Computed values

Compound & Space group & Case & Theory & Remark & Result & experimental value \\
\hline
YCl & - & 2D sheet & rSCAN & - & density of states within about 0.4 eV of the Fermi level 1.119 states/eV per atom & - \\
(0001)-oriented hexagonal SnCu3 surface & No. 194 & slab thickness = 8.5 Å & LDA (VWN) & doubtful: it includes the strain energy of another functional's geometry & surface energy 1.30 J/m² & - \\
Cr3B4 & Immm & (100) surface, 7.2 Å film & DFT (r2SCAN) & doubtful & density of states within about 0.2 eV of the Fermi level 0.690 states/eV per atom & - \\
rhombohedral CdCl2 & No. 166 & 2D sheet, 1 layer thick & PBE0@PBE & - & electron affinity 3.32 eV & - \\
PbSnSe2 & R-3m & (11-20) surface, 8.5 Å film & revTPSS & - & ionization potential 4.54 eV & - \\
monoclinic Al5GaN3P3 & No. 8 & Sc_Al defect (site 1 of 5), substitution level 1/15 & DFT-PBE & - & substitution energy -1.05 eV & - \\
monoclinic AlGa2As3 & No. 4 & Al_As^{0} defect (next to 1 Al and 3 Ga), calculated in a cell of 24 atoms & DFT (r2SCAN) & doubtful: the moment doesn't fit the electron count, so bands are partly filled on this k-mesh & net spin moment of the cell 1.109 μB; largest spin moment on one atom 0.092 μB & - \\
orthorhombic HfSi2C3 & No. 36 & - & PET-OMat-S+D3(BJ) (machine-learned potential) & - & formation energy -0.22 eV per atom & - \\
monoclinic MoTeSe & No. 12 & 2D sheet, 1 layer thick & PET-MAD-S 1.6+D3(BJ) (machine-learned potential) & - & formation energy -0.43 eV per atom & - \\
(100)-oriented orthorhombic FeCo surface & No. 65 & slab thickness = 5.6 Å & DFT-PBEsol & - & mean distance to the nearest neighbour 2.333 Å; distance between the film's outermost nuclei 4.105 Å; shortest distance between two atoms 2.324 Å & - \\
orthorhombic MoTaN2 & No. 25 & - & PET-OMAD-S (machine-learned potential) & - & formation energy -0.97 eV per atom & - \\
orthorhombic Sb2Se3 & No. 62 & 2D sheet, 1 layer thick & optB88-vdW & - & electron affinity 4.56 eV & Sb2Se3 (Pnma): electron affinity = 4.15 eV \\
(11-20)-oriented rhombohedral ZrBaO2 surface & No. 160 & slab thickness = 5.6 Å & DFT-PBE & - & mean distance to the nearest neighbour 2.091 Å; distance between the film's outermost nuclei 5.470 Å; shortest distance between two atoms 1.888 Å & - \\
trigonal CuScS2 & No. 156 & Va_Sc^{0} defect, pure-element reservoirs, 36-atom supercell & MACE-MPA-0 (machine-learned potential) & - & formation energy 5.09 eV & - \\
trigonal GeSi2C2Sn & No. 156 & Va_Sn^{0} defect, calculated in a cell of 24 atoms & DFT (r2SCAN) & - & mean outward shift of the defect site's first shell of neighbours 0.118 Å; largest shift of a host atom 0.192 Å & - \\
trigonal Cd4SSeTe2 & No. 156 & Va_Cd^{0} defect (next to 4 Te), pure-element reservoirs, 32-atom supercell & DFT-PBE & - & formation energy 2.12 eV & - \\